crystal; symmetry; functional; remark; result
Sr2Mn2BiSbH2; P4mm; HSE06; with a line 89% as strong at 732 cm⁻¹; ν (strongest IR line, HSE06) 786 cm-1
SrCaAgInAs2H2; No. 53; HSE06; -; "ν (strongest IR line, HSE06) 822 cm-1; band strength A of the most intense infrared absorption with the HSE06 hybrid functional 5651 km/mol per formula unit; HSE06 total integrated infrared absorption intensity per unit volume 89.13 km/mol per Å³; strongest IR line intensity normalized to the sum of all IR intensities, calculated with HSE06 41 %; maximum phonon frequency ω_max at Γ (HSE06, no NAC) 948 cm-1"
InSCl; No. 61; HSE06+D3; relaxed again to a c axis 23% shorter than its try's, with a line 91% as strong at 313 cm⁻¹; ν (strongest IR line, HSE06) 295 cm-1
Sr2AgInAs2H2; No. 115; HSE06; with a line 92% as strong at 747 cm⁻¹; ν (strongest IR line, HSE06) 813 cm-1
BaSrMgIrO6; F-43m; HSE06; with a line 97% as strong at 639 cm⁻¹; ν (strongest IR line, HSE06) 304 cm-1